Calculated properties

Q: What does DFT (PBEsol) give for Ga at the Si position in ordered MgSn$_{0.5}$Si$_{0.5}$O$_3$ [#146] (1 out of 4)?
A: The net μ$_{spin}$ per cell is 0.985 μB and the max. atomic spin moment m$_s$ is 0.061 μB.

Q: What does DFT (PBEsol) give for As at the S position in ordered MgS$_{0.25}$Se$_{0.75}$ [#6] (1 out of 4)?
A: The net μ$_{spin}$ per cell is 1 μB and the max. atomic spin moment m$_s$ is 0.298 μB.

Task: estimate the r2SCAN meta-GGA result for the neutral Al self-interstitial in LiAlO$_2$ [#92] (32-site supercell).
Answer: net μ$_{spin}$ per cell 1 μB and max. atomic spin moment m$_s$ 0.055 μB

Q: What does WC give for Ti at the vanadium position in TaVO$_5$ [#62] (1 out of 4) (remark: doubtful)?
A: The net μ$_{spin}$ per cell is 0.186 μB and the max. atomic spin moment m$_s$ is 0.051 μB.

Q: What does r2SCAN meta-GGA give for N at the O position in ReO3-type WO$_3$ (N doping level: 8.33%)?
A: The net μ$_{spin}$ per cell is 1 μB.

Task: estimate the DFT (PBEsol) result for Zn at the Na position in rhombohedral NaNbO$_3$ [#161] (Zn doping level: 25%) (remark: doubtful).
Answer: net μ$_{spin}$ per cell 0.101 μB and max. atomic spin moment m$_s$ 0.027 μB

Task: estimate the DFT-LDA result for a neutral vacancy on the I sublattice (site 2 of 5) in Ge$_3$BrI$_5$ [#156] (36-site supercell).
Answer: net μ$_{spin}$ per cell 1.002 μB and max. atomic spin moment m$_s$ 0.160 μB

Task: estimate the DFT (PBE) result for a neutral vacancy on the N sublattice (next to 4 Al) in GaAl$_2$N$_3$ [#156] (24-site supercell) (remark: doubtful: the moment doesn't fit the electron count, so bands are partly filled on this k-mesh).
Answer: net μ$_{spin}$ per cell 0.532 μB and max. atomic spin moment m$_s$ 0.013 μB

Q: What does SCAN give for N at the O position in scheelite-type NaReO$_4$ (N doping level: 6.25%)?
A: The net μ$_{spin}$ per cell is 1 μB and the max. atomic spin moment m$_s$ is 0.532 μB.

Q: What does rev-vdW-DF2 give for Sb at the Pb position in HPbOCl [#62] (1 out of 8)?
A: The net μ$_{spin}$ per cell is 0.999 μB and the max. atomic spin moment m$_s$ is 0.325 μB.

Q: What does AM05 give for N at the O position in wurtzite ZnO [#186] (1 out of 18)?
A: The net μ$_{spin}$ per cell is 0.954 μB and the max. atomic spin moment m$_s$ is 0.259 μB.

Q: What does DFT (PBE) give for As at the S position (site 3 of 4) in ordered Cd$_{0.25}$Zn$_{0.75}$S [#156] (1 out of 16) (remark: doubtful: the moment doesn't fit the electron count, so bands are partly filled on this k-mesh)?
A: The net μ$_{spin}$ per cell is 0.780 μB and the max. atomic spin moment m$_s$ is 0.215 μB.

Task: estimate the DFT-LDA result for La at the Ba position in BaSrCuO$_2$Br [#160] (1 out of 4) (remark: doubtful: the moment doesn't fit the electron count, so bands are partly filled on this k-mesh).
Answer: net μ$_{spin}$ per cell 0.778 μB and max. atomic spin moment m$_s$ 0.017 μB

Q: What does PBE+D3 give for a neutral Cd-on-In antisite in CdInAlO$_4$ [#74] (28-site supercell)?
A: The net μ$_{spin}$ per cell is 1 μB and the max. atomic spin moment m$_s$ is 0.102 μB.

Q: What does r²SCAN+rVV10 give for Sb substituting for Te in HgZnSeTe [P3m1] (1 in 9) (remark: doubtful)?
A: The net μ$_{spin}$ per cell is 0.270 μB and the max. atomic spin moment m$_s$ is 0.043 μB.

Q: What does DFT (PBE) give for W at the Sc position in ScInAl$_2$O$_6$ [#146] (1 out of 4)?
A: The net μ$_{spin}$ per cell is 2.927 μB.

Task: estimate the DFT-LDA result for C substituting for B in GaBS2 [P-6m2] (under -1.2% of biaxial strain in the (0001) plane (on the ordered crystal's own axes), 12.5% C) (remark: doubtful: the moment doesn't fit the electron count, so bands are partly filled on this k-mesh).
Answer: net μ$_{spin}$ per cell 0.872 μB and max. atomic spin moment m$_s$ 0.461 μB

Q: What does DFT-LDA give for As at the Se position (site 1 of 2) in ordered In$_{0.25}$Ga$_{0.75}$Te$_{0.5}$Se$_{0.5}$ [#156] (As doping level: 25%) (remark: doubtful)?
A: The net μ$_{spin}$ per cell is 0.001 μB and the max. atomic spin moment m$_s$ is 0.000 μB.

Q: What does r2SCAN meta-GGA give for Nb at the Zr position in ZrO$_2$ [#29] (Nb doping level: 25%)?
A: The net μ$_{spin}$ per cell is 1 μB and the max. atomic spin moment m$_s$ is 0.795 μB.

Task: estimate the DFT (PBE) result for a neutral vacancy on the Mg sublattice in ordered Mg$_{0.5}$Zn$_{0.5}$O [#166] (28-site supercell) (remark: doubtful: the moment doesn't fit the electron count, so bands are partly filled on this k-mesh).
Answer: net μ$_{spin}$ per cell 1.81 μB and max. atomic spin moment m$_s$ 0.104 μB

Task: estimate the r2SCAN meta-GGA result for the neutral I self-interstitial in Rb$_2$PtI$_6$ [#225] (36-site supercell) (remark: doubtful: the moment doesn't fit the electron count, so bands are partly filled on this k-mesh).
Answer: net μ$_{spin}$ per cell 1.404 μB and max. atomic spin moment m$_s$ 0.488 μB

Q: What does r²SCAN+rVV10 give for a neutral Mo-on-Te antisite in Mo2S3Te [P3m1] (24-atom cell)?
A: The net μ$_{spin}$ per cell is 1.999 μB and the max. atomic spin moment m$_s$ is 1.854 μB.

Q: What does DFT (PBEsol) give for O at the N position (next to 3 Si) in ordered Ge$_{1.5}$Si$_{1.5}$N$_4$ [#174] (1 out of 16) (remark: doubtful)?
A: The net μ$_{spin}$ per cell is 0.126 μB and the max. atomic spin moment m$_s$ is 0.005 μB.

Q: What does LDA+U give for Mn substituting for Zn (site 2 of 3) in CdZnO2 [P3m1] (1 in 9) (remark: doubtful: the moment doesn't fit the electron count, so bands are partly filled on this k-mesh)?
A: The net μ$_{spin}$ per cell is 4.875 μB and the max. atomic spin moment m$_s$ is 4.457 μB.

Task: estimate the r2SCAN meta-GGA result for a neutral vacancy on the Sr sublattice in SrTiO$_3$ [#123] (biaxial ε$_∥$ = +1.5% on (001), 30 atoms/cell) (remark: doubtful).
Answer: net μ$_{spin}$ per cell 2 μB

Task: estimate the PBE0 result for a neutral vacancy on the N sublattice (site 1 of 2) in β-Ge$_3$N$_4$ (28-site supercell) (remark: doubtful).
Answer: net μ$_{spin}$ per cell 0.250 μB and max. atomic spin moment m$_s$ 0.036 μB

Q: What does LAK give for a neutral vacancy on the Si sublattice (site 2 of 2) in ordered Ge$_{0.25}$Si$_{0.75}$O$_2$ [#5] (24-site supercell)?
A: The net μ$_{spin}$ per cell is 4 μB and the max. atomic spin moment m$_s$ is 0.872 μB.

Task: estimate the PBE+D3 result for Pb at the In position in a sheet of InSe (1 out of 18) (remark: doubtful).
Answer: net μ$_{spin}$ per cell 0.500 μB and max. atomic spin moment m$_s$ 0.079 μB

Task: estimate the DFT (PBE) result for I at the Te position in pyrite-type MgTe$_2$ [#205] (1 out of 16).
Answer: net μ$_{spin}$ per cell 0.991 μB and max. atomic spin moment m$_s$ 0.336 μB

Q: What does PBE+U give for Mn substituting for Li (site 1 of 2) in Li2TaNbO6 [R3] (1 in 8) (remark: doubtful: the moment doesn't fit the electron count, so bands are partly filled on this k-mesh)?
A: The net μ$_{spin}$ per cell is 4.897 μB and the max. atomic spin moment m$_s$ is 4.543 μB.

Task: estimate the r2SCAN meta-GGA result for a neutral vacancy on the Si sublattice in ordered Ge$_{0.5}$Si$_{0.5}$O$_2$ [#113] (24-site supercell).
Answer: net μ$_{spin}$ per cell 4 μB and max. atomic spin moment m$_s$ 0.543 μB

Q: What does revPBE give for Ge at the P position (site 1 of 2) in In$_3$P$_2$As [#156] (Ge doping level: 25%) (remark: doubtful)?
A: The net μ$_{spin}$ per cell is 0.115 μB and the max. atomic spin moment m$_s$ is 0.021 μB.